First-principles data

[MACE-MPA-0 (machine-learned potential)] Mg₂S₅SeSn₄ (space group Pmm2, No. 25): volume = 23.4 Å³/atom
[PET-OMat-S (machine-learned potential)] Ni9InSb2 (space group P-3m1): transverse speed of sound in a polycrystal = 2.717 km/s, elastic Debye temperature = 386.2 K
[optB88-vdW] CoCuGe₄Mn₂Y₂ (space group C222, No. 21) (remark: doubtful): spin polarisation near the Fermi level = 9.77 %
[DFT-HSE06] magnesium zirconate (space group R32, No. 155): computed smallest direct gap = 5.162 eV